polar orthorhombic (Pca21) Hf0.5Zr0.5O2 with Se on 1.56% of the anion sites, stress-free, one quasi-random Hf16Zr16O63Se cell, single domain, axis 1 the long one and 3 along the polarization as counted from fluorite
functional: DFT-r2SCAN
remark: not checked against measurements
piezoelectric tensor component d33: -1.7 pm/V
piezoelectric tensor component d31: -3.7 pm/V
piezoelectric tensor component d32: -1.9 pm/V
piezoelectric tensor component d15: -2.3 pm/V
piezoelectric tensor component d24: 7.8 pm/V
d33,f (clamped film, along c): -3.44 pm/V

Ca-doped polar orthorhombic (Pca2_1) Hf0.5Zr0.5O2 with Ca on 3.12% of cation sites, compensating vacancies on 1.56% and uncompensated vacancies on 1.56% of the O sites, stress-free, one quasi-random Zr16Hf15CaO62 cell, single domain, axis 1 the long one and 3 along the polarization as counted from fluorite
functional: DFT-r2SCAN
remark: not checked against measurements
piezoelectric tensor component d33: -1.2 pm/V
piezoelectric tensor component d31: -2.4 pm/V
piezoelectric tensor component d32: -2.0 pm/V
piezoelectric tensor component d15: -0.7 pm/V
piezoelectric tensor component d24: 9.8 pm/V
d33,f (clamped film, along c): -2.52 pm/V

polar Pca2₁ phase of ZrO2 with 6.25 cat.% Eu and compensating vacancies on 1.56% of O sites, stress-free, one quasi-random Zr30Eu2O63 cell, single domain, axis 1 the long one and 3 along the polarization as counted from fluorite
functional: r2SCAN+rVV10
remark: not checked against measurements
piezoelectric tensor component d33: -2.0 pm/V
piezoelectric tensor component d31: 0.6 pm/V
piezoelectric tensor component d32: -4.1 pm/V
piezoelectric tensor component d15: -0.2 pm/V
piezoelectric tensor component d24: 11.7 pm/V
d33,f (clamped film, along c): -3.21 pm/V

Mg,W-codoped polar orthorhombic HfO2 (Pca2₁) with 6.25% Mg and 6.25% W on the cation sites, stress-free, one quasi-random Hf28Mg2W2O64 cell, single domain, axis 1 the long one and 3 along the polarization as counted from fluorite
functional: DFT-HSE06
remark: not checked against measurements
piezoelectric tensor component d33: -1.9 pm/V
piezoelectric tensor component d31: -7.9 pm/V
piezoelectric tensor component d32: -1.1 pm/V
piezoelectric tensor component d15: -5.9 pm/V
piezoelectric tensor component d24: 5.6 pm/V
d33,f (clamped film, along c): -3.83 pm/V

polar orthorhombic (Pca21) HfO2 with La on 3.12% of the cation sites and H on 1.56% of the anion sites, stress-free, one quasi-random Hf31LaO63H cell, single domain, axis 1 the long one and 3 along the polarization as counted from fluorite
functional: DFT-r2SCAN
remark: not checked against measurements
piezoelectric tensor component d33: -1.7 pm/V
piezoelectric tensor component d31: -3.9 pm/V
piezoelectric tensor component d32: -1.6 pm/V
piezoelectric tensor component d15: -3.5 pm/V
piezoelectric tensor component d24: 6.1 pm/V
d33,f (clamped film, along c): -3.31 pm/V

Y,W-codoped polar orthorhombic Hf0.5Zr0.5O2 (Pca2₁) with 6.25% Y and 3.12% W on the cation sites, stress-free, one quasi-random Zr15Hf14Y2WO64 cell, single domain, axis 1 the long one and 3 along the polarization as counted from fluorite
functional: DFT-r2SCAN
remark: not checked against measurements
piezoelectric tensor component d33: -1.8 pm/V
piezoelectric tensor component d31: -5.2 pm/V
piezoelectric tensor component d32: -2.3 pm/V
piezoelectric tensor component d15: -4.1 pm/V
piezoelectric tensor component d24: 7.6 pm/V
d33,f (clamped film, along c): -3.92 pm/V